Computed values

compound	symmetry	system	functional	remark	result
NbP(110) surface	I4₁md	8.2 Å thin film	r2SCAN meta-GGA	doubtful: it includes the strain energy of another functional's geometry	specific surface energy 2.22 J m-2
ScRu₃C	Pm-3m	hafnium replacing scandium (Hf_Sc), doped with 25% hafnium	DFT-LDA	-	density of electronic states g(E) within roughly 0.4 eV on either side of the Fermi level 0.537 states/eV per atom
Hf2Sn2Se3S5	P1	As substituting for S (site 1 of 5), 1 in 10	GGA-PBE	doubtful: it includes the strain energy of another functional's geometry	substitution energy E_sub 2.63 eV
ordered CdS₀.₂Se₀.₄Te₀.₄(11-20) surface	R3m	8.9 Å thin film	GGA-PBE	-	IP 5.54 eV
CoCuAl₂(100) surface	Pmn2₁	6.2 Å thin film	GGA-PBE	-	work function Φ 4.67 eV
Ni₂Cu₃	R-3m	platinum replacing nickel (Pt_Ni), doped with 25% platinum	GGA-PBEsol	doubtful	M_tot per cell 0.478 μ_B; highest spin magnetic moment among all atomic sites 0.179 μ_B
PdNiGeSi(100) surface	Pmn2₁	10.3 Å thin film	r2SCAN meta-GGA	-	work function Φ 4.64 eV
ordered In₀.₅Ga₀.₅P₀.₅As₀.₅(11-20) surface	P3m1	4.1 Å thin film	r²SCAN+D3(BJ)	-	IP 5.79 eV
MgSn₃O₄	Amm2	-	r2SCAN meta-GGA	-	hole conductivity effective mass (directional harmonic mean) 0.939 m₀
AuCdSb(110) surface	F-43m	9.4 Å thin film	PET-OMat-S (machine-learned potential)	-	specific surface energy 0.24 J m-2
MnFeNi	I4mm	neutral manganese vacancy (V_Mn), 54-atom supercell, referenced to the pure elements	r2SCAN meta-GGA	doubtful: it includes the strain energy of another functional's geometry	defect formation enthalpy ΔH_f 0.98 eV
ordered GeS₀.₅Se₀.₅	P2₁/m	-	rev-vdW-DF2	-	cell parameter a 4.358 Å; unit-cell parameter b 3.785 Å; lattice parameter c 10.75 Å; density 4.799 g cm⁻³; mean nearest-neighbor separation 2.494 Å; lattice parameter β (conventional cell) 90.82 degrees